DFT results

formula; space group; case; functional; remark; result
Pd₂Te₃; R3̄c, no. 167; (101̄1) slab, film thickness 5.8 Å; HISS; -; calculated band gap Eg 0.0 eV
ε-Fe₅Al₈; -; Co replacing Fe (12-fold site), 1 of 10 replaced; SOGGA11; -; "density of states within about 0.4 eV of the Fermi energy 0.625 states/eV per atom; spin polarisation in the vicinity of the Fermi level -47.54 %; net spin magnetization integrated over the cell 13.08 Bohr magnetons; highest spin moment of any atom 1.738 Bohr magnetons"
BaScAuS₃; P2₁/m, no. 11; -; hybrid DFT (HSE06); -; shortest nearest-neighbor distance 2.491 Å
SbAlTe₃; P2₁/m, no. 11; (010) slab, film thickness 4.0 Å; HSE12s; doubtful: it includes the strain energy of another functional's geometry; surface energy σ 0.1 J m⁻²
YB₆ (yttrium hexaboride); Pm3̄m, no. 221; Pb replacing Y, 1 of 8 replaced; r²SCAN+SOC; -; density of states within about 0.4 eV of the Fermi energy 0.130 states/eV per atom
InBiSe₂; R3̄m, no. 166; -; DFT (r2SCAN); -; mean atomic volume 29 Å³ per atom
Sr₂CaPbSe₄; P2/m, no. 10; Bi replacing Pb, 1 of 4 replaced; DFT (LDA); doubtful: it includes the strain energy of another functional's geometry; substitution energy E_sub 1.8 eV
TaIr; Pmma, no. 51; (100) slab, film thickness 13.7 Å; DFT-PBEsol; -; density of states within about 0.2 eV of the Fermi energy 0.595 states/eV per atom
GeSi₂; P2₁/m, no. 11; (100) slab, d_slab = 11.0 Å, hydrogen termination; r²SCAN+rVV10; -; calculated minimum direct band gap 1.359 eV
Ba2LaTaO6; R-3; S substituting for O, 1 in 18; hybrid DFT (HSE06); doubtful; substitution energy E_sub 2.6 eV
In₂AlNAs₂; I4̄m2, no. 119; -; DFT-PBEsol; -; "C44 42.05 GPa; ν_VRH 0.314; calculated Vickers hardness (empirical relation) 5.075 GPa; longitudinal sound velocity vl (polycrystalline) 4.796 km s⁻¹; transverse sound velocity vt of the polycrystalline aggregate 2.498 km s⁻¹; Debye temperature (elastic) 298.8 K"
TiWSi; Pnma, no. 62; neutral Si-on-W antisite defect, 24-atom supercell, referenced to the pure elements; r²SCAN-L; doubtful: it includes the strain energy of another functional's geometry; energy of formation 1.3 eV
BaSr₁₅; P4/mmm, no. 123; neutral Sr monovacancy (site 6 of 7), 32 atoms per supercell; DFT (r2SCAN); -; density of states within about 0.4 eV of the Fermi energy 1.276 states/eV per atom
Al₂S₂Se; C2/m, no. 12; 2D sheet, 1L; HISS; -; calculated band gap Eg 3.8 eV
Hf₁₀VSnSb₄; C2, no. 5; -; BEEF-vdW; -; density of states within about 0.4 eV of the Fermi energy 0.823 states/eV per atom
In₅GaP₅As; P3m1, no. 156; Sb replacing P (site 4 of 5), 1 of 20 replaced; DFT (r2SCAN); -; "calculated widest band gap in the vicinity of the Fermi level 0.374 eV; calculated gap between the highest occupied and lowest unoccupied levels 0.374 eV"